crystal	space group	theory	result
BaTeO3	Pnma	r2SCAN	E_form -2.05 eV atom⁻¹
Ca₂GaGeAs	P2₁/m	r²SCAN+rVV10	reflection dip wavelength λ_dip 540 nm; reflectivity at the bottom of the spectral dip 38 %
Ca₂LaBiO₆	R-3	HSE06	calculated minimum direct energy gap 4.16 eV; calculated band gap including spin-orbit coupling 3.88 eV; calculated minimum vertical band gap in the presence of SOC 4.20 eV
MnPd₄Au₄	I4/mmm	r2SCAN	worst-axis resistivity scaling figure of merit ρ0 × λ 12.9 ×10⁻¹⁶ Ω m²; spin polarisation of the current 17 %
Ba5Al2Se8	Cmce	r²SCAN+rVV10 shifted to the HSE06 gap	RI (long-wavelength limit) 2.32; electronic contribution to the dielectric constant 5.37; 589 nm refractive index 2.44; Δn(λ → ∞) 0.024; 589 nm birefringence 0.032; Abbe value 15
C₄H₁₂N₂O₁₃Si₆	C2/c	r²SCAN+rVV10	E_form -1.63 eV atom⁻¹
Zr₃Rh₂IrZn₃	P-62m	r2SCAN	average volume per atom 16.9 Å^3/atom
Sb5O7I	P21/c	r²SCAN+SOC	valence-band spin splitting Δv 0.00 meV; spin-splitting parameter α of the valence band 0.00 eV Å; conduction band spin-splitting energy 0.00 meV; conduction-band spin-splitting constant α 0.00 eV Å
Li₄UO₅	I4/m	HSE06	calculated minimum direct energy gap 4.10 eV; calculated band gap including spin-orbit coupling 3.62 eV; calculated minimum vertical band gap in the presence of SOC 3.74 eV
HfV₄Ru₅	P4/mmm	r2SCAN	B0 238 GPa
LuCuZrS₄	Imma	r2SCAN	magnitude of e²qQ/h at the Cu site 3.98 MHz; frequency of the uppermost Cu NQR line 2.27 MHz; zirconium electric field gradient (Vzz) -3.22 ×10²¹ V/m²; zirconium electric field gradient (EFG) asymmetry parameter 0.56; magnitude of e²qQ/h at the Zr site 13.7 MHz; frequency of the uppermost Zr NQR line 3.90 MHz
LaMgZnAl	F-43m	r2SCAN	volume-specific absorption cross-section σ_abs/V of a small sphere in H₂O (400–700 nm) 12 μm²/μm³; volume-specific absorption cross-section σ_abs/V of a small sphere in H₂O (700–1350 nm) 5.9 μm²/μm³
Co₂₂B₆Sb	Fm-3m	r2SCAN	total spin moment (SOC included) 33.10 μB per formula unit
MgZrIrPt	F-43m	r2SCAN	color coordinate L* 69; CIE a* 7; b* 0.00; chroma C* 7
Rb₂NpPu₂S₆	C2/m	r²SCAN+rVV10 shifted to the HSE06 gap	calculated absorption threshold measured from the band-gap energy 0.05 eV; direct absorption onset at α = 10 μm⁻¹ 2.17 eV; absorption coefficient at 589 nm from direct transitions 5.0 per μm; theoretical maximum power conversion efficiency of a 0.5 μm thick solar cell from direct absorption 22.7 %
Hf₂ZrFe₂Pd₂As₄	Pm	r2SCAN	saturation magnetic polarisation Js 0.25 T; spin polarisation at the Fermi level -47 %